Calculations on Si: the Si(001) surface with 1 C, 1 O and 1 H added, structure 6e43fd with PBEsol yield a relative energy (starting structure = 0) of -1.44 eV.